Simulation summary

## Ge(111) with every top Ge atom bearing a single H, etch step (*Ge)2GeI2 + I(g) → (*Ge)GeI3 + *Ge• (I• breaking the Ge-Ge back bond; once the site has reacted with 1 HI), 1.25 nm² cell
HSE06-D3(BJ)//r2SCAN+rVV10 results
remark: not checked against measurements; without the halogen atom's spin-orbit coupling
pre-reaction adsorption energy, negative for a bound state: -0.75 eV
E_rxn at the lowest-energy site found, separated reactants → product: -0.70 eV

## chlorine-passivated Si(100)-2×1 surface with one chlorine atom on each dimer atom, etch step Cl2(g) → Cl (held as an anion, near the surface but with no covalent bond to it) + Cl (on the site's own Si and its neighbour Si), with the surface's Si-Si parted (the first reaction of Cl2 near the Si-Ge back bond of (*Ge)(*Si)(*SiCl)SiCl; Ge in place of one of the site's Si neighbours), 1.18 nm² cell
HSE06-D3(BJ)//r2SCAN+rVV10 results
remark: not checked against measurements
pre-reaction adsorption energy (negative = favorable): -0.18 eV
E(product) − E(separated reactants): -0.01 eV

## five-coordinate site of GaF3(01-12), ligand transfer F* + Al(C2H5)3 → C2H5* + AlF(C2H5)2, which hands C2H5 to a top Ga atom (originally bonded to 5 F), 2.01 nm² cell
r2SCAN+rVV10 results
remark: not checked against measurements
pre-reaction adsorption energy, negative for a bound state: -2.83 eV
ΔEr from isolated reactants to desorbed products: -0.63 eV
energy change from the separated reactants to the products as adsorbed, desorption not included: -2.92 eV
product desorption energy: 2.29 eV
net reaction energy including product desorption, relative to the separated reactants, for the lowest-energy surface form found: -0.85 eV

## bare a-Al2O3, etch step PF3(g) → F (on 1 Al) + PF2 (on 1 O) (PF3 breaking its P-F bond), 1.11 nm² cell
RPBE//r2SCAN+rVV10 results
remark: not checked against measurements; one patch of a glass that a learned potential made
pre-reaction adsorption energy (negative = favorable): -0.22 eV
E(product) − E(separated reactants): -1.42 eV